Calculations on SrAg6P2 (space group P4/mmm, #123) with r2SCAN meta-GGA yield a formation energy from the elements of -0.27 eV atom⁻¹.
Calculations on Zr2PdGa (space group P4/mmm, #123) with r2SCAN meta-GGA yield a main component V_zz of the EFG tensor at Zr of -0.54 ×10²¹ V/m², a Zr-site field-gradient asymmetry parameter of 0.64, a magnitude of e²qQ/h at the Zr site of 2.28 MHz, a position of the highest-frequency peak in the zirconium NQR spectrum of 0.641 MHz, a main component V_zz of the EFG tensor at Pd of 4.10 ×10²¹ V/m² and a Pd-site field-gradient asymmetry parameter of 0.00.
With r2SCAN meta-GGA, we obtain for MgZr2Pd2 (space group P42/mnm, #136) a theoretical energy gap of 0.00 eV.
With r2SCAN meta-GGA, we obtain for Ca5Au2Ge (space group I4/mcm) (remark: metallic, and in good metals electrons carry most of the heat) a Pugh ratio (K/G) of 2.09, a longitudinal sound velocity v_L of 3.67 km s⁻¹, a shear sound velocity of 1.99 km s⁻¹, a v_m of 2.22 km s⁻¹, a Debye temperature (Θ_D) of 218 K and a minimum lattice thermal conductivity κ_min of 0.46 W m-1 K-1.
With r2SCAN meta-GGA, we obtain for Fe2NbGa (space group P4/mmm, #123) an absorptive part of the interband relative permittivity at 3 eV of 20 and an absorptive part of the interband relative permittivity at 5 eV of 10.
With r2SCAN meta-GGA, we obtain for Zr5CoZn4 (space group P4/mmm, #123) an absorptive part of the interband relative permittivity at 3 eV of 17 and an absorptive part of the interband relative permittivity at 5 eV of 7.3.
Calculations on KCuPO4 (space group P21, #4) with r2SCAN+U yield an energy above the convex hull of 9 meV atom⁻¹ and a D_calc of 3.32 g/cm^3.
Calculations on beta-AuSe (space group C2/m, #12) with r2SCAN+rVV10 yield a Bader volume averaged over Au sites of 23.7 Å3 and a Bader volume averaged over Se sites of 23.2 Å3.
With r2SCAN meta-GGA, we obtain for NdPdSb (space group P63/mmc) a formation energy from the elements of -1.19 eV atom⁻¹.
With r2SCAN+rVV10, we obtain for HgSn2Bi2 (space group P4/mbm, #127) a formation energy from the elements of 0.15 eV atom⁻¹.
With r2SCAN meta-GGA, we obtain for Sr2Pt3Sn (space group R-3m, #166) an energy width ΔE of the hyperbolic window of 0.00 eV and a mean imaginary part of the interband dielectric function from 800 to 2500 nm of 38.
Calculations on Zr3IrAu2Al3 (space group P-62m, #189) with r2SCAN meta-GGA yield a mean atoms-in-molecules (AIM) charge on Zr of 1.69 e, a mean atoms-in-molecules (AIM) charge on Ir of -4.16 e, a mean atoms-in-molecules (AIM) charge on Au of -2.89 e and a mean atoms-in-molecules (AIM) charge on Al of 1.63 e.